First-principles data

r²SCAN+SOC gives a (110) slab of AuSn4Sb3 (Pmn21) (12.0 Å thick layer) (remark: doubtful: it includes the strain energy of another functional's geometry) a surface energy per unit area of 0.4 J/m2.
MS0 predicts that the (100) surface of PdAgO2 (C2/m) (17.2 Å film) (remark: doubtful: it includes the strain energy of another functional's geometry) has a surface energy per unit area of 1.0 J/m2.
r²SCAN gives a (10-10) slab of SrCa2O3 (P-3m1) (12.0 Å thick layer) a surface energy per unit area of 2.0 J/m2.
r²SCAN+SOC predicts that the (010) surface of SrAu2Sn2 (P21/m) (9.2 Å film) (remark: doubtful: it includes the strain energy of another functional's geometry) has a surface energy per unit area of 0.7 J/m2.